Computed values

- Co2NbSi2 in I4/mmm, biaxially strained by +0.8% in the (100) plane: BLYP D(E) averaged from about 0.2 eV below to about 0.2 eV above E_F 0.501 states/eV per atom
- Ga5Sb3Se3 in Pmm2, on the lattice of Al5Sb3Se3: HSE06 hybrid DFT theoretical minimum vertical band gap 0.773 eV
- SrPt3Ga4 in P4/mmm: DFT-LDA D(E) averaged from about 0.2 eV below to about 0.2 eV above E_F 0.444 states/eV per atom
- AgBSiO4 in I-4: DFT (PBEsol) volume per atom 11.1 Å³/atom